According to PBEsol, tetragonal Fe<sub>2</sub>CoNi (space group P4/mmm) has a ΔH<sub>f</sub> of 0.04 eV/atom.
According to HSE06, trigonal Mg<sub>2</sub>SnS<sub>2</sub>Te (space group P3m1) has a theoretical energy gap of 0.94 eV.
According to RS-DDH, monoclinic C<sub>18</sub>H<sub>16</sub>Se<sub>2</sub> (space group P2<sub>1</sub>/c) has a theoretical energy gap of 4.47 eV.
At the PET-OMat-S (machine-learned potential) level, monoclinic Hf<sub>2</sub>Mn (space group C2/m) shows an atomic volume of 18.2 Å^3/atom.
At the HSE06 level, monoclinic FeCoPd<sub>4</sub>Ni<sub>10</sub> (space group C2/m) ([010] axis strained uniaxially by -1%) shows a theoretical energy gap of 0.00 eV.
At the PBEsol level, monoclinic Ba<sub>2</sub>HfSe<sub>4</sub> (space group P2<sub>1</sub>/m) ([100]–[010] shear strain: +1.12%) shows a harmonic average of the effective mass of holes over crystal directions of 1.150 m_0, a strain energy of 0.035 meV/atom and a τ<sub>shear</sub> of 0.032 GPa.
At the WC level, tetragonal MgRuNi<sub>2</sub>C (space group P4/mmm) shows an electronic DOS in a window of about ±0.2 eV centered on the Fermi energy of 0.297 states/eV per atom.
At the rev-vdW-DF2 level, trigonal Zr<sub>3</sub>SSe<sub>3</sub>Te<sub>2</sub> (space group P3m1) shows an electronic DOS in a window of about ±0.2 eV centered on the Fermi energy of 0.264 states/eV per atom.
At the TM level, rhombohedral In<sub>2</sub>B<sub>2</sub>Al<sub>3</sub>As<sub>7</sub> (space group R3m) shows an atomic volume of 21.5 Å^3/atom.
At the r2SCAN+D3(BJ) level, monoclinic ordered Zr<sub>0.5</sub>Ti<sub>0.5</sub>Te<sub>2</sub> (space group P2/m) (-2.4% biaxial strain parallel to (100)) shows a maximum distance from Zr to its first-shell neighbors of 2.865 Å and a strain along the (100) plane normal of 1.738 %.
According to HSE06, hexagonal Nb<sub>2</sub>NiAl<sub>3</sub> (space group P6<sub>3</sub>/mmc) (remark: doubtful: it includes the strain energy of another functional's geometry) has a ΔH<sub>f</sub> of -0.60 eV/atom.
According to PBEsol, rhombohedral AgCO<sub>3</sub> (space group R-3c) (+3% biaxial strain parallel to (0001)) has an atomic volume of 11.4 Å^3/atom.